DFT results

gaseous AsFCl2 (name: dichlorofluoroarsine) was studied in binary-encounter-Bethe (BEB) theory on Hartree-Fock orbitals with an ωB97M-V threshold (remark: not checked against measurements), where its Maxwellian EII rate coefficient at kT_e = 2 eV equals 1.2e-16 m³/s, its Maxwellian EII rate coefficient at kT_e = 3 eV equals 1.3e-15 m³/s, its Maxwellian EII rate coefficient at kT_e = 5 eV equals 1e-14 m³/s and its Maxwellian EII rate coefficient at kT_e = 10 eV equals 6.1e-14 m³/s.
Within binary-encounter-Bethe (BEB) theory on Hartree-Fock orbitals with an ωB97M-V threshold, gaseous GeOCl (name: chlorooxogermanium) (remark: not checked against measurements; its ionization threshold is unsure) is found to have a Maxwellian EII rate coefficient at kT_e = 2 eV of 1.4e-16 m³/s, a Maxwellian EII rate coefficient at kT_e = 3 eV of 1.3e-15 m³/s, a Maxwellian EII rate coefficient at kT_e = 5 eV of 9.1e-15 m³/s and a Maxwellian EII rate coefficient at kT_e = 10 eV of 4.9e-14 m³/s.
Within binary-encounter-Bethe (BEB) theory on Hartree-Fock orbitals with an ωB97M-V threshold, gaseous Hf(EtCp)(NMe2)3 (name: tris(dimethylamido)(ethylcyclopentadienyl)hafnium) (remark: not checked against measurements; Hartree-Fock's electronic state may differ from DFT's) is found to have a Maxwellian EII rate coefficient at kT_e = 2 eV of 1.7e-15 m³/s, a Maxwellian EII rate coefficient at kT_e = 3 eV of 1.1e-14 m³/s, a Maxwellian EII rate coefficient at kT_e = 5 eV of 6e-14 m³/s and a Maxwellian EII rate coefficient at kT_e = 10 eV of 3e-13 m³/s.
Within binary-encounter-Bethe (BEB) theory on Hartree-Fock orbitals with an ωB97M-V threshold, gaseous SOBr (name: bromooxosulfur) (remark: not checked against measurements) is found to have a Maxwellian EII rate coefficient at kT_e = 2 eV of 1.7e-16 m³/s, a Maxwellian EII rate coefficient at kT_e = 3 eV of 1.5e-15 m³/s, a Maxwellian EII rate coefficient at kT_e = 5 eV of 1e-14 m³/s and a Maxwellian EII rate coefficient at kT_e = 10 eV of 5.4e-14 m³/s.
Within binary-encounter-Bethe (BEB) theory on Hartree-Fock orbitals with an ωB97M-V threshold, gaseous RhCl2 (name: rhodium dichloride) (remark: not checked against measurements; Hartree-Fock's electronic state may differ from DFT's) is found to have a Maxwellian EII rate coefficient at kT_e = 2 eV of 2.1e-16 m³/s, a Maxwellian EII rate coefficient at kT_e = 3 eV of 1.9e-15 m³/s, a Maxwellian EII rate coefficient at kT_e = 5 eV of 1.4e-14 m³/s and a Maxwellian EII rate coefficient at kT_e = 10 eV of 7.4e-14 m³/s.
gaseous CoBr(CO) (name: bromo(carbonyl)cobalt) was studied in binary-encounter-Bethe (BEB) theory on Hartree-Fock orbitals with an ωB97M-V threshold (remark: not checked against measurements; Hartree-Fock's electronic state may differ from DFT's), where its Maxwellian EII rate coefficient at kT_e = 2 eV equals 3.9e-16 m³/s, its Maxwellian EII rate coefficient at kT_e = 3 eV equals 2.7e-15 m³/s, its Maxwellian EII rate coefficient at kT_e = 5 eV equals 1.5e-14 m³/s and its Maxwellian EII rate coefficient at kT_e = 10 eV equals 7.1e-14 m³/s.
Within binary-encounter-Bethe (BEB) theory on Hartree-Fock orbitals with an ωB97M-V threshold, gaseous BMe2(CH2tBu) (name: dimethyl(neopentyl)borane) (remark: not checked against measurements) is found to have a Maxwellian EII rate coefficient at kT_e = 2 eV of 2.8e-16 m³/s, a Maxwellian EII rate coefficient at kT_e = 3 eV of 2.9e-15 m³/s, a Maxwellian EII rate coefficient at kT_e = 5 eV of 2.2e-14 m³/s and a Maxwellian EII rate coefficient at kT_e = 10 eV of 1.3e-13 m³/s.
gaseous MoO2Cl(OEt) (name: chloro(ethoxo)dioxomolybdenum) was studied in binary-encounter-Bethe (BEB) theory on Hartree-Fock orbitals with an ωB97M-V threshold (remark: not checked against measurements; Hartree-Fock's electronic state may differ from DFT's), where its Maxwellian EII rate coefficient at kT_e = 2 eV equals 1.1e-16 m³/s, its Maxwellian EII rate coefficient at kT_e = 3 eV equals 1.4e-15 m³/s, its Maxwellian EII rate coefficient at kT_e = 5 eV equals 1.2e-14 m³/s and its Maxwellian EII rate coefficient at kT_e = 10 eV equals 8e-14 m³/s.
gaseous Rh(thd) (name: (2,2,6,6-tetramethyl-3,5-heptanedionato)rhodium) was studied in binary-encounter-Bethe (BEB) theory on Hartree-Fock orbitals with an ωB97M-V threshold (remark: not checked against measurements; Hartree-Fock's electronic state may differ from DFT's; a ground state's spin is unsure; spin-contaminated), where its Maxwellian EII rate coefficient at kT_e = 2 eV equals 1.3e-15 m³/s, its Maxwellian EII rate coefficient at kT_e = 3 eV equals 8.1e-15 m³/s, its Maxwellian EII rate coefficient at kT_e = 5 eV equals 4.7e-14 m³/s and its Maxwellian EII rate coefficient at kT_e = 10 eV equals 2.4e-13 m³/s.
Within binary-encounter-Bethe (BEB) theory on Hartree-Fock orbitals with an ωB97M-V threshold, gaseous BCl2(dmae) (name: dichloro(2-dimethylaminoethoxy)borane) (remark: not checked against measurements) is found to have a Maxwellian EII rate coefficient at kT_e = 2 eV of 3.5e-16 m³/s, a Maxwellian EII rate coefficient at kT_e = 3 eV of 3.2e-15 m³/s, a Maxwellian EII rate coefficient at kT_e = 5 eV of 2.3e-14 m³/s and a Maxwellian EII rate coefficient at kT_e = 10 eV of 1.3e-13 m³/s.
gaseous SeCl (name: selenium monochloride) was studied in binary-encounter-Bethe (BEB) theory on Hartree-Fock orbitals with an ωB97M-V threshold (remark: not checked against measurements), where its Maxwellian EII rate coefficient at kT_e = 2 eV equals 2.5e-16 m³/s, its Maxwellian EII rate coefficient at kT_e = 3 eV equals 1.9e-15 m³/s, its Maxwellian EII rate coefficient at kT_e = 5 eV equals 1.2e-14 m³/s and its Maxwellian EII rate coefficient at kT_e = 10 eV equals 5.6e-14 m³/s.
gaseous Pt(PF3)2 (name: bis(trifluorophosphine)platinum) was studied in binary-encounter-Bethe (BEB) theory on Hartree-Fock orbitals with an ωB97M-V threshold (remark: not checked against measurements; Hartree-Fock's electronic state may differ from DFT's), where its Maxwellian EII rate coefficient at kT_e = 2 eV equals 3.3e-16 m³/s, its Maxwellian EII rate coefficient at kT_e = 3 eV equals 2.5e-15 m³/s, its Maxwellian EII rate coefficient at kT_e = 5 eV equals 1.6e-14 m³/s and its Maxwellian EII rate coefficient at kT_e = 10 eV equals 8.7e-14 m³/s.